Simulation summary

According to optB88-vdW, NbWSe4 [P-6m2] has a density of states N(E) averaged over approximately E_F ± 0.2 eV of 0.483 states/eV per atom.

According to RPBE, CoCu3 [Pmmm] has a total magnetic moment per atom of 0.38 μB/atom.

According to DFT (PBEsol), ordered Sn0.5Ge0.25Si0.25Te2 [P-42m] has a formation energy of 0.06 eV atom⁻¹.

At the DFT (PBEsol) level, cubic MnZrF6 shows a total magnetic moment per atom of 0.62 μB/atom.

According to DFT (PBEsol), NbP [P-6m2] ((0001)-plane biaxial strain: +1%) has a minimum optical phonon frequency ω_min at the Γ point (imaginary modes negative) of 340.7 cm⁻¹.

At the rev-vdW-DF2 level, BaMnAsCl [Cm] shows a V/N of 28.9 Å³ per atom.

At the DFT (PBE) level, MnPtAs [F-43m] shows a total magnetic moment per atom of 1.33 μB/atom.

At the PET-OMat-S (machine-learned potential) level, ordered Sn0.125Si0.875 [P-4m2] shows a B_0 of 77 GPa.